Task: estimate the r²SCAN result for calcium palladium germanide (Ca₂Pd₆Ge) (P3̄m1).
Answer: E_f -0.6 eV/atom

Q: What does r²SCAN give for the Ca-Zn-In compound Ca₃Zn₃In₈ (Immm)?
A: The E_f is -0.3 eV/atom.

Q: What does r2SCAN+rVV10 give for PbNpBr6 (R-3)?
A: The E_f is -1.4 eV/atom.

Task: estimate the r2SCAN+rVV10 result for Tl3NpGe2Se6 (C2/m).
Answer: E_f -0.6 eV/atom

Q: What does r2SCAN+rVV10 give for strontium calcium selenide (SrCa₂Se₃) (Immm)?
A: The E_f is -2.3 eV/atom.

Task: estimate the r2SCAN+rVV10 result for rubidium lanthanum thorium sulfide (Rb₂LaThS₄) (P2/m).
Answer: E_f -2.0 eV/atom

Q: What does r2SCAN+rVV10 give for HgSb₄Se₇ (P3̄m1)?
A: The E_f is -0.3 eV/atom.

Task: estimate the r2SCAN+U result for Mg(VO)2(PO4)2·4H2O (I4/m).
Answer: E_f -2.0 eV/atom

Q: What does r2SCAN+rVV10 give for HgC₃NH₄Cl₂ (P1̄)?
A: The E_f is -0.3 eV/atom.

Q: What does r²SCAN give for lanthanum magnesium germanide (La₆Mg₂₃Ge) (Fm3̄m)?
A: The E_f is -0.2 eV/atom.

Q: What does r²SCAN give for the Ba-Mg-Al compound BaMgAl (C2/m)?
A: The E_f is -0.1 eV/atom.

Q: What does r²SCAN give for Ag2CuAlSe4 (I-4)?
A: The E_f is -0.4 eV/atom.